DFT results

With ωB97M-V//r²SCAN+rVV10, we obtain for H2S adsorbed on the clean adatom–rest-atom reconstructed Si(111)-(2×2) surface (coverage 0.65 per nm², reacted: split into SH (on Si) and H (on Si), 1 S-H bond opened) (remark: the same calculation in r2SCAN+rVV10 missed its lab check; other products may be lower) a reaction energy for chemisorption from the gas, with reaction at the surface (negative = exothermic) of -2.50 eV.
With ωB97M-V//r²SCAN+rVV10, we obtain for ClF3 adsorbed on α-cristobalite SiO2(101) with 4.9 Si-CH3 per nm² (coverage 0.61 per nm², reacted: split into FCl (unbound), CH3F (with CH3 from the surface, unbound) and F (on Si), 2 Cl-F bonds opened) (remark: not checked against measurements; other products may be lower) a reaction energy for chemisorption from the gas, with reaction at the surface (negative = exothermic) of -5.35 eV.
With RPBE, we obtain for H2Se adsorbed on bare Ru(0001) (coverage 0.99 per nm², reacted: split into Se (on Ru) and 2 × H (on Ru), 2 Se-H bonds opened) (remark: the same calculation in r2SCAN+rVV10 missed its lab check; other products may be lower) a reaction energy for chemisorption from the gas, with reaction at the surface (negative = exothermic) of -3.42 eV.
With HSE06-D3//r²SCAN+rVV10, we obtain for acetic acid adsorbed on amorphous HfO2 with 6.7 F per nm² (coverage 0.84 per nm², reacted: split into C2H3O2 (on Hf) and H (on O), 1 O-H bond opened) (remark: not checked against measurements; one small patch, and a learned potential made the glass; the surface is metastable, as it has a lower form; other products may be lower) a reaction energy for chemisorption from the gas, with reaction at the surface (negative = exothermic) of -1.65 eV.